Simulation summary

crystal & system & theory & remark & result \\
\hline
amorphous Ga-Zn-O with Ga:Zn = 2:1 & O atom (neighbours Ga at 1.80 Å (which has 4 O), Ga at 1.83 Å (4 O)), pristine structure from quench run 6, 1 eV line broadening, absolute energy scale set by the measured peak of ZnO & r²SCAN with a full core hole & such values missed their lab check; a learned potential made the glass & oxygen K-edge photoabsorption onset (defined by σ reaching 0.25 Mb) 531.91 eV; normalized first moment of the O K-edge XAS spectrum over 528–548 eV 538.44 eV; O K-edge XANES peak energy (peak 1 of 2) 533.8 eV; O K-edge absorption peak energy (2nd of 2 peaks) 536.9 eV \\
amorphous InGaZnO4 (cooled at 3 K/ps) & O atom (neighbours Ga at 1.82 Å (which has 4 O), Ga at 1.83 Å (4 O), Zn at 2.00 Å (4 O)), defect-free, quenched sample 7, 1 eV broadening, energy scale calibrated to ZnO's measured peak & r²SCAN with half a core hole & such values missed their lab check; a learned potential made the glass & oxygen K-edge photoabsorption onset (defined by σ reaching 0.25 Mb) 532.62 eV; normalized first moment of the O K-edge XAS spectrum over 528–548 eV 539.36 eV; O K-edge XANES peak energy (peak 1 of 2) 535.6 eV; O K-edge absorption peak energy (2nd of 2 peaks) 537.9 eV \\
amorphous Ga-Zn-O with Ga:Zn = 5:1 & O atom (neighbours Ga at 1.87 Å (which has 4 O), Ga at 1.95 Å (5 O), Ga at 2.02 Å (5 O)), pristine structure from quench run 8, 1 eV line broadening, absolute energy scale set by the measured peak of ZnO & r²SCAN with a full core hole & such values missed their lab check; a learned potential made the glass & oxygen K-edge photoabsorption onset (defined by σ reaching 0.25 Mb) 532.64 eV; normalized first moment of the O K-edge XAS spectrum over 528–548 eV 538.83 eV; O K-edge XANES peak energy (peak 1 of 4) 534.1 eV; O K-edge absorption peak energy (2nd of 4 peaks) 537.9 eV; oxygen K-edge NEXAFS peak position (3rd peak out of 4) 541.7 eV; location of the 4th of 4 maxima in the O K-edge absorption cross-section 546.5 eV \\
amorphous In-Ga-Zn-O (In:Ga:Zn = 1:4:1) & O atom (neighbours Ga at 1.92 Å (which has 6 O), Ga at 2.04 Å (5 O), In at 2.12 Å (6 O), In at 2.28 Å (6 O)), pristine structure from quench run 8, 1 eV line broadening, absolute energy scale set by the measured peak of ZnO & r²SCAN with half a core hole & such values missed their lab check; a learned potential made the glass & oxygen K-edge photoabsorption onset (defined by σ reaching 0.25 Mb) 532.51 eV; normalized first moment of the O K-edge XAS spectrum over 528–548 eV 539.15 eV; O K-edge XANES peak energy (peak 1 of 2) 534.3 eV; O K-edge absorption peak energy (2nd of 2 peaks) 540.6 eV \\
amorphous In-Ga-Zn-O (In:Ga:Zn = 2:1:3) & O atom (neighbours Zn at 1.94 Å (which has 5 O), Zn at 1.95 Å (4 O), Zn at 1.98 Å (4 O), Ga at 2.24 Å (5 O)), pristine structure from quench run 5, 1 eV line broadening, absolute energy scale set by the measured peak of ZnO & r²SCAN with half a core hole & such values missed their lab check; a learned potential made the glass & oxygen K-edge photoabsorption onset (defined by σ reaching 0.25 Mb) 532.11 eV; normalized first moment of the O K-edge XAS spectrum over 528–548 eV 538.84 eV; O K-edge XANES peak energy (peak 1 of 2) 534.9 eV; O K-edge absorption peak energy (2nd of 2 peaks) 542.7 eV \\
amorphous In-Ga-Zn oxide (In:Ga:Zn = 3:2:1) & O atom (neighbours Ga at 1.83 Å (which has 4 O), In at 2.07 Å (5 O), In at 2.17 Å (6 O)), defect-free, quenched sample 1, 1 eV broadening, energy scale calibrated to ZnO's measured peak & r²SCAN with a full core hole & such values missed their lab check; a learned potential made the glass & oxygen K-edge photoabsorption onset (defined by σ reaching 0.25 Mb) 531.85 eV; normalized first moment of the O K-edge XAS spectrum over 528–548 eV 538.46 eV; O K-edge XANES peak energy (peak 1 of 4) 534.5 eV; O K-edge absorption peak energy (2nd of 4 peaks) 537.8 eV; oxygen K-edge NEXAFS peak position (3rd peak out of 4) 542.2 eV; location of the 4th of 4 maxima in the O K-edge absorption cross-section 546.8 eV \\